Formula, Symmetry, System, Method, Remark, Result
HgMgSeTe, "Cm, monoclinic", -, PBE, -, arithmetic mean of the Voigt and Reuss shear moduli 13.67 GPa; modulus of elasticity (Hill average) 36.56 GPa
CoNi3Si8, "Pm-3m, cubic", -, GFN1-xTB (tight binding), -, arithmetic mean of the Voigt and Reuss shear moduli 26.25 GPa; modulus of elasticity (Hill average) 72.89 GPa; enthalpy of mixing ΔH_mix from the Fm-3m end members NiSi2 and CoSi2 -6.112 meV/atom
Hf2SSe3, P-3m1, -, PBE+D3(BJ), -, cell volume per atom 23.6 A^3/atom
C27In2Si25, "Imm2, orthorhombic", middle pair, PBE, doubtful: it includes the strain energy of another functional's geometry, pair binding energy (negative = bound) -0.294 eV